We ran HSE06 on r²SCAN geometries on Si-doped GaP (F-43m, 7.7×10²⁰ cm⁻³, 3.12% of Ga sites substituted) (periodic array of neutral dopants, at the undoped r2SCAN lattice, no spin-orbit coupling) (remark: not checked against measurements) and found that its position of the L conduction-band minimum relative to Ec before doping is 0.240 eV, its change in L-valley energy upon doping, measured from the conduction band edge is 0.033 eV, its conduction valley offset ΔEΓ from the band edge (undoped host) is 0.508 eV and its conduction valley shift (EΓ − Ec)_doped − (EΓ − Ec)_undoped is 0.068 eV.
When Al-doped ZnTe (F-43m, 5.6×10²⁰ cm⁻³, 3.12% of Zn sites substituted) (periodic array of neutral dopants, at the undoped r2SCAN+rVV10 lattice, no spin-orbit coupling) is calculated with LAK on r²SCAN geometries (remark: not checked against measurements), the position of the L conduction-band minimum relative to Ec before doping is 0.255 eV and the change in L-valley energy upon doping, measured from the conduction band edge is 0.009 eV.